Calculated properties

orthorhombic Ba₂AuCu [Pmc2₁] by r2SCAN meta-GGA → density of states within about 0.4 eV of the Fermi level 0.657 states/eV per atom
(10-11) rhombohedral Rh₃Sn₄ surface [R-3m], 10.5 Å film by SevenNet-l3i5 (machine-learned potential) → surface energy 0.6 J/m²